{"compound": "TlPd2S3", "space_group": "R-3m", "method": "r²SCAN+rVV10", "lowest optical vibration at Γ [cm⁻¹]": 43, "highest vibration at Γ, with the longitudinal shift [cm⁻¹]": 336}
{"compound": "Ga2Se4Te", "space_group": "I4/m", "method": "r²SCAN+rVV10", "lowest optical vibration at Γ [cm⁻¹]": 84, "highest vibration at Γ, with the longitudinal shift [cm⁻¹]": 289}
{"compound": "Li2(NH3)CN2", "space_group": "P1", "method": "r²SCAN+rVV10", "lowest optical vibration at Γ [cm⁻¹]": 100, "highest vibration at Γ, with the longitudinal shift [cm⁻¹]": 3569}
{"compound": "GaS", "space_group": "C2/m", "method": "r²SCAN+rVV10", "lowest optical vibration at Γ [cm⁻¹]": 112, "highest vibration at Γ, with the longitudinal shift [cm⁻¹]": 366}
{"compound": "Tl2SnS3", "space_group": "C2/m", "method": "r²SCAN+rVV10", "lowest optical vibration at Γ [cm⁻¹]": 9, "highest vibration at Γ, with the longitudinal shift [cm⁻¹]": 380}
{"compound": "thallium hexachlorostannate", "space_group": "Fm-3m", "method": "r²SCAN+rVV10", "lowest optical vibration at Γ [cm⁻¹]": 17, "highest vibration at Γ, with the longitudinal shift [cm⁻¹]": 332, "polar coupling factor 1/ε∞ − 1/ε0": 0.212}
{"compound": "Ir2Th", "space_group": "Fd-3m", "method": "r2SCAN", "lowest optical vibration at Γ [cm⁻¹]": -36, "highest vibration at Γ, without the longitudinal shift [cm⁻¹]": 205}
{"compound": "Na2PtS2", "space_group": "C2/m", "method": "r²SCAN+rVV10", "lowest optical vibration at Γ [cm⁻¹]": 114, "highest vibration at Γ, with the longitudinal shift [cm⁻¹]": 366}